HSE run on Hf₃TaC₄ (hafnium tantalum carbide) [Pmmm] (remark: doubtful: it includes the strain energy of another functional's geometry) finished: formation energy from the elements = -1.01 eV/atom